First-principles data

[r²SCAN+rVV10] Cu-Zn-Sn compound Cu4ZnSn [No. 216], Sn-site Cd, 1-in-4 replacement: electronic density of states near the Fermi level (within about 0.4 eV) = 0.337 states/eV per atom
[r2SCAN] hafnium zirconium niobium nitride HfZr3NbN5 [No. 160], neutral vacant Zr site (site 1 of 3), 30-atom host supercell: mean radial displacement of the defect's first coordination shell (positive outward) = 0.071 Å, maximum atomic displacement in the host lattice = 0.210 Å
[r2SCAN] hafnium titanium selenide Hf2TiSe6, neutral vacant Ti site in a sheet, 36-atom host supercell: work function Φ = 6.31 eV
[HSE06] lutetium telluride Lu2Te3 [No. 148], (11-20) facet, 3.7 Å slab: average nearest-neighbor distance ⟨dNN⟩ = 2.872 Å, slab thickness d between the centres of the outermost atoms = 2.497 Å, minimum nearest-neighbour distance = 2.833 Å
[SG4] Ba-Mg-Pd compound BaMg4Pd [No. 51], neutral vacant Pd site, 24-atom host supercell: electronic density of states near the Fermi level (within about 0.4 eV) = 0.626 states/eV per atom
[r2SCAN] copper indium aluminum oxide CuIn4AlO8 [No. 216], neutral Cu antisite on the In site, supercell size: 28 atoms, reference: pure elements: E_form = 1.65 eV
[r2SCAN] rhombohedral BiFeO3, Bi-site Pt, 1-in-8 replacement (remark: doubtful): volume change per atom = -1.732 %
[r²SCAN+SOC] V-Al compound V3Al [No. 223]: electronic density of states near the Fermi level (within about 0.4 eV) = 1.432 states/eV per atom
[r²SCAN+D3(BJ)-ATM] titanium iridium oxide Ti3IrO [No. 140], neutral vacant Ti site (14-fold site), 30-atom host supercell: electronic density of states near the Fermi level (within about 0.4 eV) = 0.670 states/eV per atom
[PBEsol] LaTeO [No. 64]: atomic volume = 22.9 Å³ per atom
[HSE06] MgSnSb2 [I-42d], In substituting for Sn, 1 in 10 (remark: doubtful: the k-mesh, or the interpolation on it, may be too coarse): calculated largest energy gap near the Fermi level = 0.975 eV
[SevenNet-l3i5 (machine-learned potential)] barium magnesium germanide BaMgGe [No. 198], (110) facet, 15.3 Å slab: surface energy γ = 0.37 J m-2
[PBEsol] La-Pt-Zn compound La4Pt3Zn [No. 25], neutral vacant Pt site (site 1 of 3), supercell size: 32 atoms, reference: pure elements: E_form = 2.22 eV
[PBEsol] Fe2Pt5Ni3 [P4/mmm], Ir substituting for Pt (site 2 of 3), 20% Ir: electronic density of states near the Fermi level (within about 0.4 eV) = 1.258 states/eV per atom, spin polarization ratio near the Fermi energy = -11.00 %, net μ_spin per cell = 6.742 μB, largest atomic spin magnetic moment = 2.861 μB
[r2SCAN] Hf3Pd2In3 [P-62m]: formation energy from the elements = -0.52 eV atom⁻¹
[r2SCAN] potassium gallium hydride KGaH2 [No. 63]: lattice parameter a = 5.386 Å, unit-cell edge length b = 11.81 Å, unit cell dimension c = 4.522 Å, D_calc = 2.559 g/cm3, average nearest-neighbor distance ⟨dNN⟩ = 1.902 Å, minimum nearest-neighbour distance = 1.639 Å